Simulation summary

Formula  System  Functional  Remark  Si 2p3/2 core-level shift (CLS) from the line of Si with bonds to 3 H and to Si in gas-phase Si2H6 [eV]
SiO2 (amorphous, 4.1 surface OH per nm²)  Si atom (in SiH3; bonded to 3 H, and to O of the surface) of the adsorbed product of the step O-H* + Si2H6 → O-SiH3* + SiH4, surface concentration Γ = 0.69 nm⁻²  HSE06 ΔSCF on r²SCAN+rVV10 geometries  not checked against measurements; one small patch, and a learned potential made the glass; the surface is metastable, as it has a lower form; the product may have lower forms  0.79